Simulation summary

Q: What does HSE06 on r2SCAN geometries give for an In atom (bonded to 6 O; 2.29 Å from the defect) at an O vacancy (charge +2; the missing O was bonded to 1 In, 1 Ga and 2 Zn; nearest metals Zn at 1.6 Å, In at 2.3 Å, Zn at 2.3 Å, Ga at 2.7 Å and In at 3.4 Å) in amorphous InGaZnO4 (cooled at 270 K/ps) (remark: such values missed their lab check, which had only other elements; a learned potential made the glass)?
A: The indium-115 quadrupolar coupling C_Q is -89 MHz.